Computed values

Ti2CSb2 (0001) (space group P-3m1, #164), slab: large | DFT (r2SCAN) | E_ads(F) from r2SCAN: 0.98 eV
ErScNi (space group Pm, #6), H in an interstitial position | BEEF-vdW (remark: 4f moments left out) | binding energy of a single interstitial H atom: 0.58 eV | relaxation volume Ω_rel of an interstitial hydrogen atom: 1.6 Å3 | change in the cell's net magnetic moment due to a single hydrogen interstitial: 0.00 μB
Sr7ZnSn8O24 (space group P4mm, #99), no spin | r2SCANh | atomic volume: 13.2 Å³/atom
CsRb3InHf2ZrSbO12 (space group P1, #1) | G0W0 from r2SCAN (with r2SCAN's spin-orbit coupling added) | minimum vertical band gap from one-shot GW with spin-orbit coupling: 4.84 eV | theoretical minimum direct gap minus fundamental gap from G0W0 with spin-orbit coupling: 0.02 eV
ScPt5Pb2 (space group I4/mmm) | DFT (r2SCAN) | modulus of rigidity (G): 27 GPa | Young's modulus of elasticity: 71 GPa
Ba12HgPt5O18 (001) (space group P-1, #2) | DFT (r2SCAN) | E_surf: 0.53 J m-2
Rb3Mg3CH3Br8 (space group Ama2, #40) | r2SCAN+rVV10 | ΔH_f: -1.42 eV/atom
Ti2VO6 (space group C2/m, #12) | hybrid DFT (HSE06) | theoretical band-gap energy: 2.55 eV
Hg2WMoO8 (space group Pc, #7) | DFT (r2SCAN) | atomic volume: 14.1 Å³/atom
Ba15SrThSn15O48 (space group P1) | B3LYP | net magnetization: 0.00 μB per atom
Ti3B16O6N16 (space group P-3) | DFT (r2SCAN) | volumetric mass density: 2.58 g/cm³ | energy above the lowest-energy combination of other phases: 43 meV atom⁻¹ | cohesive energy per atom: 6.79 eV/atom
Zr19Te21 (space group P31m, #157) | DFT (r2SCAN) | modulus of rigidity (G): 51 GPa | Young's modulus of elasticity: 127 GPa
Ba2MnO3 (10-1) (space group C2/c, #15) | r2SCAN+U | valence band maximum below the vacuum level: 2.73 eV
half-Heusler ScPtSb (space group F-43m, #216), neutral Pt vacancy defect | DFT (r2SCAN) | change in net magnetic moment per vacancy: 0.00 μB
MgIn3As3Te (space group R3m, #160) | r2SCAN+rVV10 | volumetric mass density: 5.11 g/cm³ | energy above the lowest-energy combination of other phases: 34 meV atom⁻¹ | cohesive energy per atom: 3.17 eV/atom
V4O (space group P4/nmm) | DFT (r2SCAN) | modulus of rigidity (G): 64 GPa | Young's modulus of elasticity: 167 GPa
Rb3MoO5 (100) (space group I4/mcm, #140), on: anion | r2SCAN+U | H adsorption energy at an anion site: -2.72 eV
Cu3Zr8N8S6 (space group R-3m, #166) | DFT (r2SCAN) | modulus of rigidity (G): 63 GPa | Young's modulus of elasticity: 165 GPa
ScHfN2 (space group P4/mmm, #123) | DFT (r2SCAN) | incompressibility: 252 GPa
WO3 (space group P-3c1, #165) | hybrid DFT (HSE06) | theoretical band-gap energy: 3.21 eV; vs experiment: WO3 (P21/c): band gap 2.7 eV
half-Heusler HfPdSn (space group F-43m, #216), neutral Sn vacancy defect | DFT (r2SCAN) | change in net magnetic moment per vacancy: 0.00 μB
MgZn4O5 (space group Pna21), (010) surface | DFT (r2SCAN) | E_surf: 1.19 J m-2
Ni7Pt4Te (space group Immm, #71) | DFT (r2SCAN) | volumetric mass density: 12.87 g/cm³ | energy above the lowest-energy combination of other phases: 69 meV atom⁻¹ | cohesive energy per atom: 4.87 eV/atom | density of states at the Fermi level: 1.10 per eV per atom
Mg3Al2O3N2 (space group R3m, #160) | HSE06+D3 | theoretical E_g (direct): 5.64 eV | volumetric mass density: 3.49 g/cm³